We ran r2SCAN on tetragonal ZnBeGe2N4(121) surface (I-4) (remark: may be polar) and found that its specific surface energy is 2.36 J m⁻².
We ran r2SCAN on orthorhombic KTi3NbO9 (Pmn2_1) and found that its ρ_calc is 3.86 g/cm3, its E_compound − E_competing phases is 5 meV/atom and its atomisation energy per atom is 6.48 eV/atom.
We ran r2SCAN on tetragonal Ti3Ni5 (P4/mmm) and found that its E_f is -0.40 eV/atom.
When the (131) surface of MnFeB (Fmmm) is calculated with r2SCAN, the specific surface energy is 2.33 J m⁻².
We ran derived from HSE06, and from the study of self-trapping (r²SCAN+rVV10, with the carrier's self-interaction removed), with any spin-orbit correction on orthorhombic C6H7NBrCl (Pca2_1) and found that its theoretical bandgap with any SOC correction, minus the depth of the hole polaron level is 3.64 eV.
When CuHg2GaTe4 (I-42m) is calculated with r²SCAN+rVV10, the elongation of the equilibrium morphology is 1, the ECS flatness is 1.12, the area fraction of the dominant facet family in the Wulff shape is 36.7 %, the mean surface energy of the equilibrium morphology is 0.36 J m⁻², the 5 nm particle formation energy is -0.140 eV/atom and the equilibrium crystal shape (ECS) sphericity Ψ is 0.93.
When orthorhombic LiNiSnO4 (Imma) is calculated with r²SCANh, the E_f is -1.69 eV/atom.
We ran r²SCAN+rVV10 on monoclinic Y3BiS6 (P2_1/m) and found that its lowest hole effective mass in any crystal direction is 1.53 m₀, its largest principal effective mass of holes is 8.28 m₀, its energy separation between the VBM and the opposite-spin valence band edge is 0.00 eV and its vertical energy spacing from the valence band edge to the next band below is 0.37 eV.
We ran r²SCAN+rVV10 on hexagonal CaCoOSe (P6_3mc) and found that its net spin moment is 0.00 μ_B/atom.
When chalcopyrite BeGeP2 is calculated with HSE06+D3, the E_f is -0.34 eV/atom.
We ran r2SCAN on trigonal OsAl15C8 (P3m1) and found that its E_f is 0.08 eV/atom.
When the (101) surface of Tb2PtAl4Si2 (I4/mmm) is calculated with r2SCAN, the work function is 3.93 eV.
We ran PBEsol on hexagonal Sc2MgN (P6_3/mmc) and found that its E_f is -1.05 eV/atom.
We ran r²SCAN+rVV10 on LuCuO2 (R-3m) and found that its net spin moment is 0.00 μ_B/atom.
When C49 HfSi2 (Cmcm) is calculated with r²SCAN+rVV10, the E_f is -0.59 eV/atom.
We ran r2SCAN on tetragonal LiZnPS4 (I-4) and found that its E_f is -0.79 eV/atom.